crystal, symmetry, case, theory, remark, result
Mn5Ge2Si, "Cmcm, No. 63", "(0 0 1) surface plane, slab: large", RPBE, -, adsorption energy of H by RPBE -0.59 eV; adsorption energy of S by RPBE -1.88 eV; adsorption energy of H less that of S by RPBE 1.30 eV
Zr2TiC3, "P-3m1, No. 164", (10-12) surface plane, RPBE, -, adsorption energy of H by RPBE -0.60 eV
CsHgTl3, "I4mm, No. 107", (0 0 1) surface plane, RPBE, relaxed again to an a axis 6% longer than its try's, adsorption energy of H by RPBE 0.52 eV
ScGeSe, "P4/nmm, No. 129", (0 0 1) surface plane, RPBE, -, adsorption energy of H by RPBE 0.43 eV; adsorption energy of OH by RPBE -0.09 eV; adsorption energy of H less that of OH by RPBE 0.52 eV
Cu2CdSiTe3S, "Cm, No. 8", (0 1 0) surface plane, RPBE, relaxed again to a volume 8% larger than its try's, adsorption energy of H by RPBE 0.62 eV
Rh4SnSb, "Cmcm, No. 63", (1 3 2) surface plane, RPBE, -, adsorption energy of H by RPBE -0.50 eV; adsorption energy of OH by RPBE 0.35 eV; adsorption energy of H less that of OH by RPBE -0.84 eV
Er4Sb3Se, "R-3m, No. 166", (01-18) surface plane, RPBE, -, adsorption energy of H by RPBE 0.05 eV
D8₈ Mn5Si3, -, (0001) surface plane, RPBE, -, adsorption energy of H by RPBE -0.65 eV; adsorption energy of S by RPBE -1.55 eV; adsorption energy of H less that of S by RPBE 0.89 eV
Ac2CdZn, "Fm-3m, No. 225", (1 1 0) surface plane, RPBE, -, adsorption energy of H by RPBE -0.31 eV; adsorption energy of CO by RPBE -0.62 eV; adsorption energy of H less that of CO by RPBE 0.31 eV
CaRuSn2, "Cmcm, No. 63", (0 1 0) surface plane, RPBE, -, adsorption energy of H by RPBE -0.084 eV
FeGaAl, "P4/nmm, No. 129", "(0 0 1) surface plane, slab: large", RPBE, -, adsorption energy of H by RPBE -0.271 eV
Zr, Fm-3m, "(111) surface, slab: large", RPBE, -, adsorption energy of H by RPBE -0.97 eV; adsorption energy of OH by RPBE -2.20 eV; adsorption energy of H less that of OH by RPBE 1.23 eV
antiperovskite Lu3InN, "Pm-3m, No. 221", (1 0 0) surface plane, RPBE, -, adsorption energy of H by RPBE -0.72 eV
Zr5Sn3O, P63/mcm, -, RPBE, -, adsorption energy of H by RPBE -1.00 eV
Li2RuO3, "C2/m, No. 12", (1 0 -1) surface plane, RPBE, -, adsorption energy of H by RPBE -0.50 eV; adsorption energy of CH3 by RPBE 0.84 eV; adsorption energy of H less that of CH3 by RPBE -1.34 eV
Mg14AgAl, "P4/mmm, No. 123", (1 0 1) surface plane, RPBE, -, adsorption energy of H by RPBE -0.09 eV
Sr2Cu9Al, "Cmmm, No. 65", (1 1 0) surface plane, RPBE, -, adsorption energy of H by RPBE -0.52 eV; adsorption energy of OH by RPBE -1.50 eV; adsorption energy of H less that of OH by RPBE 0.97 eV
Ca2MgIn8, "P4/mmm, No. 123", (1 1 3) surface plane, RPBE, relaxed again to a volume 9% larger than its try's, adsorption energy of H by RPBE 0.31 eV
Pt3Ge, "I4/mcm, No. 140", "(1 0 1) surface plane, slab: large", RPBE, -, adsorption energy of H by RPBE -0.43 eV; adsorption energy of O by RPBE 1.46 eV; adsorption energy of H less that of O by RPBE -1.90 eV
MAX-phase Ta2GaC, -, -, RPBE, −0.98 eV on another face, adsorption energy of H by RPBE -0.098 eV
KPtIn3, "Pnma, No. 62", (1 0 1) surface plane, RPBE, relaxed again to a volume 12% larger than its try's, adsorption energy of H by RPBE -0.13 eV
Sc3AsTe3, "P21/m, No. 11", (0 0 1) surface plane, RPBE, -, adsorption energy of H by RPBE 0.58 eV; adsorption energy of OH by RPBE -0.06 eV; adsorption energy of H less that of OH by RPBE 0.64 eV
Ti8C7N, Fm-3m, "(100) surface, slab: large", RPBE, -, adsorption energy of H by RPBE -0.25 eV; adsorption energy of N by RPBE 0.22 eV; adsorption energy of H less that of N by RPBE -0.468 eV
CaCu5-type YCu5, "P6/mmm, No. 191", (10-10) surface plane, RPBE, -, adsorption energy of H by RPBE -0.619 eV; adsorption energy of CO by RPBE -1.26 eV; adsorption energy of H less that of CO by RPBE 0.64 eV
LaMg6Ag4, "P-6m2, No. 187", -, RPBE, -, adsorption energy of H by RPBE -0.54 eV; adsorption energy of CO by RPBE -1.47 eV; adsorption energy of H less that of CO by RPBE 0.93 eV
spinel CuCo2Se4, Fd-3m, (100) surface, RPBE, -, adsorption energy of H by RPBE 0.08 eV
Pt3S4, "R-3m, No. 166", (0001) surface plane, RPBE, -, adsorption energy of H by RPBE 0.38 eV; adsorption energy of OOH by RPBE 4.497 eV; adsorption energy of H less that of OOH by RPBE -4.12 eV
FeCoB, Fmmm, (131) surface, RPBE, -, adsorption energy of H by RPBE -0.499 eV
TiMnB3, "Cmcm, No. 63", (0 1 0) surface plane, RPBE, -, adsorption energy of H by RPBE -0.03 eV; adsorption energy of OH by RPBE -0.27 eV; adsorption energy of H less that of OH by RPBE 0.24 eV
AuGeTe, "Pca21, No. 29", (0 1 0) surface plane, RPBE, -, adsorption energy of H by RPBE 0.57 eV
Rh3CuAl2, P4/mmm, -, RPBE, -, adsorption energy of H by RPBE -0.44 eV
Hf3ZrN, Pmn21, (010) surface, RPBE, -, adsorption energy of H by RPBE -0.96 eV